Computed values

DFT-r2SCAN predicts that CuRuY (Imma) (ε_biax = +2% in the (001) plane, all other strains zero) has a nearest-neighbor distance averaged over all atoms of 2.764 Å, a shortest center-to-vertex distance in the Ru coordination polyhedron of 2.627 Å and a maximum first-shell bond length around ruthenium of 2.681 Å.
r²SCAN+D3(BJ) gives InSb3Se2Te4 (R3m) (on the lattice of BiSb3Se2Te4) a nearest-neighbor distance averaged over all atoms of 2.963 Å and an avg. NN distance at the In site (6 neighbors) of 2.929 Å.
DFT-r2SCAN gives α-quartz GeO2 (P3121) (+1.6% uniaxial strain along [1-100], other dimensions held) a nearest-neighbor distance averaged over all atoms of 1.743 Å, a shortest center-to-vertex distance in the O coordination polyhedron of 1.743 Å and a maximum first-shell bond length around oxygen of 1.749 Å.
DFT-r2SCAN gives Sc3GeSe2 (Immm) (+3% uniaxial strain along [100], other dimensions held) a nearest-neighbor distance averaged over all atoms of 2.720 Å, a shortest center-to-vertex distance in the Se coordination polyhedron of 2.737 Å and a maximum first-shell bond length around selenium of 2.861 Å.
DFT-r2SCAN predicts that AlGa₅P₃Sb₃ (P3m1) (in the unit cell of Ga₅AlP₃As₃) has a nearest-neighbor distance averaged over all atoms of 2.371 Å and an avg. NN distance at the Sb site (4 neighbors) of 2.487 Å.
r²SCAN+D3(BJ) predicts that H2InCl5 (P1) (on the lattice of H2GaCl5) has a nearest-neighbor distance averaged over all atoms of 1.768 Å and an avg. NN distance at the In site (4 neighbors) of 2.398 Å.
DFT-HSE06 predicts that Zn₂PbBeS₄ (I4̄2m) (in the unit cell of BeHgZn₂S₄) has a nearest-neighbor distance averaged over all atoms of 2.216 Å and an avg. NN distance at the Pb site (4 neighbors) of 2.713 Å.
DFT-r2SCAN gives GaMnGe (P4/nmm) (under +0.75% shear between [110] and [001]) a nearest-neighbor distance averaged over all atoms of 2.524 Å, a shortest center-to-vertex distance in the Mn coordination polyhedron of 2.600 Å and a maximum first-shell bond length around manganese of 2.838 Å.
DFT-r2SCAN predicts that AgW₅ (Cmmm) (ε_biax = +2% in the (001) plane, all other strains zero) has a nearest-neighbor distance averaged over all atoms of 2.747 Å, a shortest center-to-vertex distance in the W coordination polyhedron of 2.710 Å and a maximum first-shell bond length around tungsten of 3.328 Å.
DFT-PBEsol predicts that AlInN₂ (P3m1) ([0001] axis strained by +1.5%, remaining dimensions unchanged) has a nearest-neighbor distance averaged over all atoms of 1.965 Å, a shortest center-to-vertex distance in the Al coordination polyhedron of 1.881 Å and a maximum first-shell bond length around aluminum of 1.991 Å.
DFT-r2SCAN predicts that HgMgSi₂As₄ (I4̄) (in the unit cell of MgHgSi₂P₄) has a nearest-neighbor distance averaged over all atoms of 2.337 Å and an avg. NN distance at the As site (4 neighbors) of 2.397 Å.
DFT-r2SCAN gives GeTiO4 (P2/c) (on the lattice of GeSiO4) a nearest-neighbor distance averaged over all atoms of 1.796 Å and an avg. NN distance at the Ti site (6 neighbors) of 1.877 Å.
DFT-r2SCAN predicts that Zn₂SnMg₂Te₅ (Imm2) (in the unit cell of Cd₂SnZn₂Te₅) has a nearest-neighbor distance averaged over all atoms of 2.745 Å and an avg. NN distance at the Mg site (4 neighbors) of 2.813 Å.
DFT-r2SCAN predicts that Ni₂ZrMg (Fm3̄m) (under +2.25% shear between [001] and [110]) has a nearest-neighbor distance averaged over all atoms of 2.658 Å, a shortest center-to-vertex distance in the Ni coordination polyhedron of 2.657 Å and a maximum first-shell bond length around nickel of 2.720 Å.
DFT-r2SCAN gives In₂Ni₂Sb (P3̄m1) (in the unit cell of Au₂In₂Sb) a nearest-neighbor distance averaged over all atoms of 2.525 Å and an avg. NN distance at the Ni site (7 neighbors) of 2.578 Å.
DFT-r2SCAN predicts that SnBe₂SiP₄ (I4̄) (ε_biax = +3% in the (001) plane, all other strains zero) has a nearest-neighbor distance averaged over all atoms of 2.277 Å, a shortest center-to-vertex distance in the P coordination polyhedron of 2.223 Å and a maximum first-shell bond length around phosphorus of 2.525 Å.